Crystal; Case; Functional; Remark; Intrinsic switching field from the maximum slope of the energy path, forward [MV/cm]; Intrinsic coercive field from the maximum slope of the switching path, backward [MV/cm]
polar orthorhombic (Pca21) ZrO2 with Ti on 6.25% of the cation sites; stress-free, one quasi-random Zr30Ti2O64 cell, uniform polarization reversal with oxygen crossing the cation planes, through Pbcm; r2SCAN+rVV10; "this method missed its lab check; real films switch at far lower fields"; 12.6; 12.6
Pca2₁ ZrO2 with 18.8% Fe on cation sites, compensated by vacancies on 4.69% of O sites; zero pressure, single Zr26Fe6O61 SQS realization, uniform (no nucleation or domain walls) switching via Pbcm with through-plane O displacement past the cations; PBEsol; "the same calculation in r2SCAN+rVV10 missed its lab check; real films switch at far lower fields"; 13.5; 11.2